compound & case & method & remark & O K-edge XANES onset energy at σ = 0.25 Mb [eV] & O K-edge XAS centroid (528–548 eV) [eV] & position of the 1st of 3 absorption peaks at the O K edge [eV] & O K-edge absorption peak energy (2nd of 3 peaks) [eV] & O K-edge XANES peak position (peak 3 of 3) [eV] \\
\hline
amorphous InGaZnO₄ quenched at 270 K/ps & O atom (neighbours Zn at 1.89 Å (which has 4 O), Zn at 2.00 Å (4 O), Zn at 2.02 Å (4 O), In at 2.23 Å (6 O)), sample 1, generated by quenching, no defect introduced, smeared by 1 eV, energy axis anchored to the peak position measured for ZnO & r2SCAN with a full core hole & such values missed their lab check; a learned potential made the glass & 532.19 & 538.45 & 535.2 & 538.8 & 546.5 \\